Calculated properties

* monoclinic Ag<sub>6</sub>Re<sub>2</sub>O<sub>8</sub>TeSe (space group P2<sub>1</sub>, #4): r²SCAN density 6.21 g/cc, formation energy ΔE<sub>cp</sub> relative to the most competing phases 51 meV atom⁻¹, E<sub>coh</sub> per atom 4.23 eV/atom
* monoclinic Sr<sub>18</sub>BiV<sub>11</sub>O<sub>48</sub> (space group Cm, #8): r²SCAN density 4.64 g/cc, formation energy ΔE<sub>cp</sub> relative to the most competing phases 16 meV atom⁻¹, E<sub>coh</sub> per atom 5.87 eV/atom
* SrTeO3 (space group P21/c): r²SCAN density 5.09 g/cc, formation energy ΔE<sub>cp</sub> relative to the most competing phases -11 meV atom⁻¹, E<sub>coh</sub> per atom 4.62 eV/atom [lab value: SrTeO3 (phase not stated): density = 4.82 g/cm³]
* tetragonal TiMoC (space group P4/nmm, #129): r²SCAN density 6.93 g/cc, formation energy ΔE<sub>cp</sub> relative to the most competing phases 43 meV atom⁻¹, E<sub>coh</sub> per atom 6.59 eV/atom, Fermi-level density of states 0.31 per eV per atom